formula & system & method & remark & thermodynamic transition level (+2/0) with respect to the valence band maximum of orthorhombic Hf$_{0.5}$Zr$_{0.5}$O$_{2}$ [eV] \\
\hline
an O vacancy near the interface of orthorhombic Hf0.5Zr0.5O2(100) on amorphous SiO2 & 0.7 Å into the orthorhombic Hf0.5Zr0.5O2 from interface 1 & TASK & one site in one model; the defect moves or rebonds away from this site; the same calculation in HSE06 missed its lab check & 4.45 \\